Formula, Space group, System, Method, Result
Ti2Ag, I4/mmm, -, PET-OMAD-S (machine-learned potential), lowest optical phonon at the zone centre (negative if imaginary) 117.9 cm⁻¹
MoNi3, Pmmm, on the lattice of MoPt3, SG4, density of states within about 0.2 eV of the Fermi level 1.472 states/eV per atom; mean Fermi velocity 2.333 10⁵ m/s